First-principles data

Calculations on the ordered In0.2Al0.8As0.6Sb0.4 (010) surface (space group Imm2) (film thickness 4.2 Å) with HSE12s yield an ionization potential of 5.5 eV.

With r2SCAN+rVV10, we obtain for an isolated sheet of WO2F2 (space group Cc) (layer count 2) an ionization potential of 9.2 eV.